Computed values

| crystal | symmetry | theory | computed direct band gap [eV] |
|---|---|---|---|
| TiLiO2 | Fddd, No. 70 | HSE06 | 1.21 |